Simulation summary

When PbMo3(BO3)4 in C2 is calculated with hybrid DFT (HSE06), the calculated least direct gap is 1.08 eV.

We ran hybrid DFT (HSE06) on K2LaAcTe4 in P2/m and found that its calculated least direct gap is 2.35 eV, its calculated band gap with spin-orbit coupling is 2.02 eV and its calculated least direct gap with spin-orbit coupling is 2.04 eV.

We ran hybrid DFT (HSE06) on Cs4RbI5 in Immm and found that its calculated least direct gap is 4.95 eV, its calculated band gap with spin-orbit coupling is 4.61 eV and its calculated least direct gap with spin-orbit coupling is 4.61 eV.

We ran hybrid DFT (HSE06) on In2SeS2 in I4_1md and found that its calculated least direct gap is 2.70 eV and its calculated band gap with spin-orbit coupling is 2.65 eV.